Formula	System	Functional	Remark	Result
(0001) graphite surface	one impact of a neutral 14 eV Ar atom, incidence angle 45° from the surface normal, impact parameters 1.47 and 0.92 Å to two top-layer C atoms, slab at 0 K, depth measured from the topmost host atom, positive inward	r²SCAN molecular dynamics	one trajectory, not a mean	depth of the projectile (at 58.3 fs) -1.79 Å; depth of the projectile (at 70.5 fs) -2.09 Å; depth of the projectile (at 82.5 fs) -2.42 Å; depth of the projectile (at 94.5 fs) -2.76 Å; depth of the projectile (at 106.4 fs) -3.10 Å
bare Pt(111) slab	one impact of a neutral 6.8 eV Xe atom, incidence angle 45° from the surface normal, impact parameters 1.40 and 1.12 Å to two top-layer Pt atoms, slab at 0 K, depth measured from the topmost host atom, positive inward	r²SCAN molecular dynamics	one trajectory, not a mean	depth of the projectile (at 128.4 fs) -1.78 Å; depth of the projectile (at 134.2 fs) -1.76 Å; depth of the projectile (at 191.9 fs) -2.19 Å; depth of the projectile (at 246.3 fs) -2.92 Å; depth of the projectile (at 300.4 fs) -3.69 Å; depth of the projectile (at 354.9 fs) -4.45 Å
clean Si(100)-p(2×2) with buckled dimers	one impact of a neutral 50 eV Ar atom, incident at 75° from the normal, on a line that passes 0.90 Å from Si at the top and 1.96 Å from Si 0.7 Å below the top, slab at 0 K, depths below the host's highest atom, negative above it	r²SCAN molecular dynamics	one trajectory, not a mean	depth of the projectile (at 26 fs) -2.25 Å; depth of the projectile (at 30.2 fs) -2.11 Å; depth of the projectile (at 51.2 fs) -1.44 Å; depth of the projectile (at 61.8 fs) -1.25 Å; depth of the projectile (at 69.6 fs) -1.40 Å; depth of the projectile (at 88.8 fs) -2.05 Å
NH2- and NH-containing a-Si3N4 in a rearranged atomic configuration	one impact of a neutral 50 eV Ar atom, normal impact, in-plane distance from the aim point 1.12 Å for N (depth 4.2 Å) and 0.41 Å for Si (depth 5.2 Å), sample at 0 K, depths referenced to the topmost host atom, negative outward	r²SCAN molecular dynamics	one trajectory, not a mean; a learned potential made the glass	depth of the projectile (at 0.8 fs) -1.05 Å; depth of the projectile (at 5 fs) -0.40 Å; depth of the projectile (at 9.2 fs) 0.25 Å; depth of the projectile (at 13.4 fs) 0.90 Å; depth of the projectile (at 17.6 fs) 1.55 Å; depth of the projectile (at 21.9 fs) 2.19 Å
bare W(100)	one impact of a neutral 15 eV He atom, incident along the normal, on a line that passes 1.08 Å from W at the top and 1.44 Å from W 1.5 Å below the top, slab at 0 K, depths below the host's highest atom, negative above it	r²SCAN molecular dynamics	one trajectory, not a mean	depth of the projectile (at 0.5 fs) -3.32 Å; depth of the projectile (at 2.9 fs) -2.67 Å; depth of the projectile (at 5.3 fs) -2.02 Å; depth of the projectile (at 7.8 fs) -1.37 Å; depth of the projectile (at 10.5 fs) -0.74 Å; depth of the projectile (at 13.6 fs) -0.22 Å
bare Cu(111)	one impact of a neutral 15 eV Ar atom, incident along the normal, aimed at a point 0.1 Å from the highest Cu atom, on a line that passes 0.10 Å from Cu at the top and 1.36 Å from Cu 2.1 Å below the top, slab at 0 K, depths below the host's highest atom, negative above it	r²SCAN molecular dynamics	one trajectory, not a mean	depth of the projectile (at 79.2 fs) -2.50 Å; depth of the projectile (at 98 fs) -3.14 Å; depth of the projectile (at 116.7 fs) -3.78 Å
rearranged form of amorphous SiO2 with F	one impact of a neutral 5 eV Cl atom, incident along the normal, aimed at a point 0.1 Å from the highest Si atom, on a line that passes 0.89 Å from F 0.8 Å above the top and 0.10 Å from Si 0.4 Å below the top, slab at 0 K, depths below the host's highest atom, negative above it	r²SCAN molecular dynamics	one trajectory, not a mean; a learned potential made the glass	depth of the projectile (at 1.3 fs) -3.98 Å; depth of the projectile (at 13.3 fs) -3.35 Å; depth of the projectile (at 25.4 fs) -2.72 Å; depth of the projectile (at 35.2 fs) -2.28 Å; depth of the projectile (at 42.4 fs) -2.05 Å; depth of the projectile (at 70.4 fs) -1.54 Å
fluorinated (-111) facet of m-HfO2 carrying 18.3 F per nm²	one impact of a neutral 25 eV Ar atom, perpendicular impact on a slab at 0 K, lateral offsets of 1.14 Å from F lying 1.0 Å above the uppermost host atom and 1.30 Å from Hf lying 0.5 Å below it, depth positive below that atom	r²SCAN molecular dynamics	one trajectory, not a mean	depth of the projectile (at 1.2 fs) -4.00 Å; depth of the projectile (at 7.1 fs) -3.35 Å; depth of the projectile (at 13.1 fs) -2.70 Å; depth of the projectile (at 19.4 fs) -2.06 Å; depth of the projectile (at 20.7 fs) -1.93 Å; depth of the projectile (at 26.8 fs) -1.44 Å